{"formula": "Pt2RuNb", "sg": "No. 123", "case": "Cu_{Pt} defect, 12.5% Cu", "xc": "HSE06", "density of electronic states g(E) within roughly 0.4 eV on either side of the Fermi level [states/eV per atom]": 0.366}
{"formula": "FeMn3Si4", "sg": "No. 146", "case": "Fe_{Si}^{×} defect (next to 1 Fe, 6 Mn and 6 Si), 32-atom cell", "xc": "HSE06", "density of electronic states g(E) within roughly 0.4 eV on either side of the Fermi level [states/eV per atom]": 0.300, "spin polarisation of the electronic states near the Fermi level [%]": -23.23, "total spin magnetic moment of the cell [μB]": 39.77, "largest atomic spin magnetic moment [μB]": 3.153}
{"formula": "In5Co2Zr2Hf2", "sg": "No. 10", "case": "Zr_{Co}^{×} defect, 33-atom cell", "xc": "HSE06", "density of electronic states g(E) within roughly 0.4 eV on either side of the Fermi level [states/eV per atom]": 0.419}
{"formula": "Y2GaTe", "sg": "R-3m", "case": "Lu substituting for Y, 1 in 14", "xc": "HSE06", "density of electronic states g(E) within roughly 0.4 eV on either side of the Fermi level [states/eV per atom]": 0.336}